When Ti3Pd (Cmcm) is calculated with HSE, the mean density of states in a window of roughly ±0.2 eV centred on EF is 0.665 states/eV per atom.
When In3AlP3As (Amm2, #38) (+2.4% isotropic strain within the (010) plane) is calculated with r²SCAN+D3(BJ)-ATM (remark: without LO-TO splitting), the highest Γ-point phonon frequency is 395 1/cm.
When La4SnS3 (I4/mmm, #139) is calculated with GGA-PBEsol, the compression modulus is 73 GPa.
We ran GGA-PBEsol on K2NaLiSSe (Pmm2) (-1% biaxial strain in the (100) plane) and found that its total (electronic + ionic) dielectric constant is 10.
We ran GGA-PBEsol on BeZn3O4 (I-42m, #121) (external pressure of 2.5 GPa) (remark: without LO-TO splitting) and found that its highest Γ-point phonon frequency is 690 1/cm.
When Y3CuSi2Al3 (P-62m, #189) (with the lattice vectors of Y3CuGa2Al3) is calculated with BLYP, the mean density of states in a window of roughly ±0.2 eV centred on EF is 0.506 states/eV per atom.
We ran r²SCAN on ordered BaSi0.5Ge0.5 (Amm2, #38) and found that its volumetric mass density is 4.821 g/cm^3, its mean NN distance is 3.003 Å, its a is 4.230 Å, its lattice parameter b is 5.082 Å, its cell parameter along the c axis is 12.03 Å and its ⟨dNN⟩ (Si site, 2-fold coordination) is 2.574 Å.
When CaPtCN (P4/nmm, #129) is calculated with HSE (remark: doubtful: it includes the strain energy of another functional's geometry), the ΔHf is -0.4 eV per atom.